{"formula": "ZnAuPS4", "sg": "I-4", "case": "temperature: 300, doping: 19", "xc": "r²SCAN", "conductivity effective mass m*_c for 10¹⁹ cm⁻³ n-type doping at 300 K [m_0]": 0.32, "n-type complexity factor N_v*K* at 300 K and n = 10¹⁹ cm⁻³": 0.9, "best-axis power factor S²σ at optimal electron doping at 300 K for a relaxation time of 10 fs [μW/(cm K²)]": 2.5, "conductivity mass of holes (p = 10¹⁹ cm⁻³, T = 300 K) [m_0]": 1.29, "N_v*K* (p-type, 10¹⁹ cm⁻³, 300 K)": 3.6, "doping-optimized p-type power factor along the most favorable axis at 300 K for a 10 fs scattering time [μW/(cm K²)]": 23.9}
{"formula": "tetragonal TaTiInO6", "sg": "#102", "case": "temperature: 300, doping: 19", "xc": "r2SCAN with spin-orbit coupling", "conductivity effective mass m*_c for 10¹⁹ cm⁻³ n-type doping at 300 K [m_0]": 1.72, "doping-optimized n-type power factor at 300 K for a 10 fs scattering time [μW/(cm K²)]": 9.7, "best-axis power factor S²σ at optimal electron doping at 300 K for a relaxation time of 10 fs [μW/(cm K²)]": 12.3, "conductivity mass of holes (p = 10¹⁹ cm⁻³, T = 300 K) [m_0]": 1.90, "p-type PF_max (300 K, τ = 10 fs) [μW/(cm K²)]": 5.5, "doping-optimized p-type power factor along the most favorable axis at 300 K for a 10 fs scattering time [μW/(cm K²)]": 6.1}